Q: What does binary-encounter-Bethe (BEB) theory on Hartree-Fock orbitals with an ωB97M-V threshold give for gaseous AlH2(vinyl) (name: dihydrido(vinyl)aluminium) (remark: not checked against measurements)?
A: The total electron ionization cross section at 12 eV is 0.360 Å², the total electron ionization cross section at 15 eV is 1.57 Å², the total electron ionization cross section at 20 eV is 3.70 Å², the total electron ionization cross section at 30 eV is 6.53 Å², the total electron ionization cross section at 50 eV is 8.48 Å² and the total electron ionization cross section at 70 eV is 8.68 Å².

Task: estimate the binary-encounter-Bethe (BEB) theory on Hartree-Fock orbitals with an ωB97M-V threshold result for gaseous GaEtCl2 (name: dichloro(ethyl)gallium) (remark: not checked against measurements).
Answer: total electron ionization cross section at 12 eV 0.155 Å², total electron ionization cross section at 15 eV 1.50 Å², total electron ionization cross section at 20 eV 4.84 Å², total electron ionization cross section at 30 eV 9.42 Å², total electron ionization cross section at 50 eV 13.2 Å² and total electron ionization cross section at 70 eV 14.0 Å²

Q: What does binary-encounter-Bethe (BEB) theory on Hartree-Fock orbitals with an ωB97M-V threshold give for gaseous As(NCO)3 (name: tris(isocyanato)arsine) (remark: not checked against measurements)?
A: The total electron ionization cross section at 12 eV is 0.148 Å², the total electron ionization cross section at 15 eV is 0.965 Å², the total electron ionization cross section at 20 eV is 3.08 Å², the total electron ionization cross section at 30 eV is 7.64 Å², the total electron ionization cross section at 50 eV is 12.2 Å² and the total electron ionization cross section at 70 eV is 13.8 Å².

Q: What does binary-encounter-Bethe (BEB) theory on Hartree-Fock orbitals with an ωB97M-V threshold give for gaseous Li(OAc) (name: (acetato)lithium) (remark: not checked against measurements)?
A: The total electron ionization cross section at 12 eV is 0.192 Å², the total electron ionization cross section at 15 eV is 0.875 Å², the total electron ionization cross section at 20 eV is 2.55 Å², the total electron ionization cross section at 30 eV is 5.29 Å², the total electron ionization cross section at 50 eV is 7.80 Å² and the total electron ionization cross section at 70 eV is 8.57 Å².

Task: estimate the binary-encounter-Bethe (BEB) theory on Hartree-Fock orbitals with an ωB97M-V threshold result for gaseous Ta(O)Me3 (name: trimethyloxotantalum) (remark: not checked against measurements; Hartree-Fock's electronic state may differ from DFT's).
Answer: total electron ionization cross section at 12 eV 0.385 Å², total electron ionization cross section at 15 eV 1.56 Å², total electron ionization cross section at 20 eV 5.01 Å², total electron ionization cross section at 30 eV 9.75 Å², total electron ionization cross section at 50 eV 13.6 Å² and total electron ionization cross section at 70 eV 14.6 Å²

Task: estimate the binary-encounter-Bethe (BEB) theory on Hartree-Fock orbitals with an ωB97M-V threshold result for gaseous Zr(O)H2 (name: dihydridooxozirconium) (remark: not checked against measurements; Hartree-Fock's electronic state may differ from DFT's).
Answer: total electron ionization cross section at 12 eV 0.324 Å², total electron ionization cross section at 15 eV 1.47 Å², total electron ionization cross section at 20 eV 3.25 Å², total electron ionization cross section at 30 eV 5.26 Å², total electron ionization cross section at 50 eV 6.67 Å² and total electron ionization cross section at 70 eV 6.96 Å²

Q: What does binary-encounter-Bethe (BEB) theory on Hartree-Fock orbitals with an ωB97M-V threshold give for gaseous ZnCl(OSiH3) (name: chloro(siloxo)zinc) (remark: not checked against measurements)?
A: The total electron ionization cross section at 12 eV is 0.231 Å², the total electron ionization cross section at 15 eV is 1.38 Å², the total electron ionization cross section at 20 eV is 3.90 Å², the total electron ionization cross section at 30 eV is 7.35 Å², the total electron ionization cross section at 50 eV is 10.2 Å² and the total electron ionization cross section at 70 eV is 10.9 Å².

Task: estimate the binary-encounter-Bethe (BEB) theory on Hartree-Fock orbitals with an ωB97M-V threshold result for gaseous WOCl4(NCMe) (name: (acetonitrile)tetrachlorooxotungsten) (remark: not checked against measurements; Hartree-Fock's electronic state may differ from DFT's).
Answer: total electron ionization cross section at 12 eV 0.203 Å², total electron ionization cross section at 15 eV 2.18 Å², total electron ionization cross section at 20 eV 7.19 Å², total electron ionization cross section at 30 eV 14.6 Å², total electron ionization cross section at 50 eV 21.1 Å² and total electron ionization cross section at 70 eV 22.6 Å²

Task: estimate the binary-encounter-Bethe (BEB) theory on Hartree-Fock orbitals with an ωB97M-V threshold result for gaseous GeCl4(NMe3) (name: tetrachloro(trimethylamine)germanium) (remark: not checked against measurements).
Answer: total electron ionization cross section at 12 eV 0.456 Å², total electron ionization cross section at 15 eV 2.64 Å², total electron ionization cross section at 20 eV 8.31 Å², total electron ionization cross section at 30 eV 16.6 Å², total electron ionization cross section at 50 eV 23.6 Å² and total electron ionization cross section at 70 eV 25.0 Å²

Task: estimate the binary-encounter-Bethe (BEB) theory on Hartree-Fock orbitals with an ωB97M-V threshold result for gaseous TaFCl4 (name: tetrachlorofluorotantalum) (remark: not checked against measurements; Hartree-Fock's electronic state may differ from DFT's).
Answer: total electron ionization cross section at 12 eV 0.0961 Å², total electron ionization cross section at 15 eV 1.12 Å², total electron ionization cross section at 20 eV 4.77 Å², total electron ionization cross section at 30 eV 10.1 Å², total electron ionization cross section at 50 eV 14.6 Å² and total electron ionization cross section at 70 eV 15.7 Å²

Task: estimate the binary-encounter-Bethe (BEB) theory on Hartree-Fock orbitals with an ωB97M-V threshold result for gaseous i-C3F7OCH3 (name: heptafluoroisopropyl methyl ether) (remark: not checked against measurements).
Answer: total electron ionization cross section at 12 eV 0.0129 Å², total electron ionization cross section at 15 eV 0.214 Å², total electron ionization cross section at 20 eV 1.15 Å², total electron ionization cross section at 30 eV 5.09 Å², total electron ionization cross section at 50 eV 10.2 Å² and total electron ionization cross section at 70 eV 12.6 Å²

Task: estimate the binary-encounter-Bethe (BEB) theory on Hartree-Fock orbitals with an ωB97M-V threshold result for gaseous SOF3 (name: trifluorooxosulfur) (remark: not checked against measurements).
Answer: total electron ionization cross section at 12 eV 0.0105 Å², total electron ionization cross section at 15 eV 0.0980 Å², total electron ionization cross section at 20 eV 0.541 Å², total electron ionization cross section at 30 eV 2.32 Å², total electron ionization cross section at 50 eV 4.60 Å² and total electron ionization cross section at 70 eV 5.65 Å²